Computed values

| formula | space group | case | theory | remark | surface energy σ [J m⁻²] | experiment |
|---|---|---|---|---|---|---|
| InAlN2 | R-3m | (11-20) surface, 7.7 Å film | PBEsol | - | 2.07 | - |
| hexagonal SiC (silicon carbide) | P63/mmc | (10-10) facet, 7.4 Å thick | PBE | doubtful: it includes the strain energy of another functional's geometry | 2.92 | SiC (hexagonal, P63mc): mean surface energy = 3 J/m² |
| zirconium carbosulfide MAX phase(11-20) surface | P63/mmc | 5.1 Å thick | r2SCAN+rVV10 | doubtful: it includes the strain energy of another functional's geometry | 2.52 | - |
| monoclinic MoTaV2C4(010) surface | C2/m | 7.5 Å thick | vdW-DF-cx | doubtful: it includes the strain energy of another functional's geometry | 3.53 | - |
| YGa2 | P6/mmm | (11-20) surface, 6.3 Å film | optB88-vdW | doubtful: it includes the strain energy of another functional's geometry | 1.29 | - |
| monoclinic GeSi2N4(010) surface | P21/m | 4.4 Å thick | PBE+D3 | doubtful: it includes the strain energy of another functional's geometry | 2.78 | - |
| NiCoAl | F-43m | (110) surface, 3.9 Å film | MEAM (force field) | - | 1.03 | - |
| orthorhombic PbGeO4(010) surface | Cmmm | 13.7 Å thick | revPBE+D3(BJ) | doubtful: it includes the strain energy of another functional's geometry | 0.99 | - |
| bcc Fe | Im-3m | (111) surface, 8.2 Å film | PBE | - | 2.76 | Fe (δ, Im-3m): mean surface energy = 2.08 J/m² (solid at melting point) |
| rhombohedral Ag (silver) | R-3m | (0001) facet, 21.8 Å thick | SCC-DFTB (tight binding) | - | 1.10 | Ag (Fm-3m): mean surface energy = 1.14 J/m² (crystal-vapour) |
| monoclinic NiCoGeSi(001) surface | P21 | 4.6 Å thick | MACE-MPA-0 (machine-learned potential) | - | 1.13 | - |
| wurtzite CdS | P63mc | (11-20) surface, 12.6 Å film | r2SCAN | - | 0.43 | - |
| orthorhombic copper diselenide(010) surface | - | 12.2 Å thick | PBEsol | - | 0.29 | - |
| monoclinic hafnium oxide(001) surface | - | 5.3 Å thick | PBE | - | 1.12 | - |
| cubic SnAgLi2(110) surface | Fm-3m | 8.9 Å thick | PBE | doubtful: it includes the strain energy of another functional's geometry | 0.55 | - |
| hexagonal ordered Mg0.75Zn0.25S(11-20) surface | P-6m2 | 6.3 Å thick | MACE-MPA-0 (machine-learned potential) | - | 0.54 | - |
| rhombohedral BiNaSe2(11-20) surface | R3m | 4.9 Å thick | PBEsol | - | 0.22 | - |
| rock-salt PbTe | Fm-3m | (110) surface, 18.6 Å film | r2SCAN | doubtful: it includes the strain energy of another functional's geometry | 0.33 | - |
| SrCaSbI | P4/mmm | (110) surface, 9.9 Å film | WC | doubtful: it includes the strain energy of another functional's geometry | 0.28 | - |
| hexagonal HgCaSb(10-10) surface | P-62m | 20.7 Å thick | PET-OMAD-S (machine-learned potential) | - | 0.32 | - |
| orthorhombic GaB2N3(100) surface | Imm2 | 4.1 Å thick | r2SCAN | - | 2.03 | - |
| monoclinic Sc2S3 (scandium(III) sulfide) | C2/m | (010) facet, 16.4 Å thick | PET-OMat-S (machine-learned potential) | - | 0.46 | - |
| orthorhombic PtHfGe2(100) surface | Pmn21 | 5.7 Å thick | r2SCAN+SOC | doubtful: it includes the strain energy of another functional's geometry | 1.46 | - |
| GaP (gallium phosphide) | - | (110) facet, 11.7 Å thick | PBEsol | - | 0.87 | surface energy = 1.9 J/m² (zinc-blende, (110) face) |
| MnFeCo | Fmm2 | (100) surface, 4.1 Å film | PBE | doubtful | 2.55 | - |
| rock-salt niobium carbide(001) surface | Fm-3m | 11.1 Å thick | RPBE | doubtful: it includes the strain energy of another functional's geometry | 1.21 | NbC (Fm-3m): mean surface energy = 2.35 J/m² |
| Ni2B | I4/mcm | (101) surface, 6.4 Å film | vdW-DF2 | doubtful: it includes the strain energy of another functional's geometry | 1.60 | - |
| FePd | P-6m2 | (11-20) surface, 4.1 Å film | MACE-MPA-0 (machine-learned potential) | - | 1.64 | - |
| ilmenite-type lithium tantalate(0001) surface | - | 14.5 Å thick | MACE-MPA-0 (machine-learned potential) | - | 0.29 | - |
| hexagonal PtSrAs(11-20) surface | P63/mmc | 8.4 Å thick | LDA | - | 1.14 | - |
| body-centered tetragonal indium(001) surface | - | 11.3 Å thick | PET-OMat-S (machine-learned potential) | - | 0.37 | In (I4/mmm): mean surface energy = 0.63 J/m² (generally measured just below the melting point) |
| NbCo3 | P63/mmc | (10-10) surface, 9.0 Å film | PBEsol | doubtful: it includes the strain energy of another functional's geometry | 3.11 | - |